When the thermal ALD cycle WCl6 / purge / H2 / purge for W on W(110) (doses: 10 Pa for 2 s then 100 Pa for 10 s, with 5 s purges) is calculated with a mean-field microkinetic model on optB88-vdW//rev-vdW-DF2 (worse than guessing on published processes) (remark: this model missed its lab check; depends on steps whose barriers are unknown; no growth of W, with solid WCl4 favoured; that may be false, as this functional puts deposition too far uphill), the net areal density of W atoms added per cycle at 100 °C is 0.00 atoms/nm².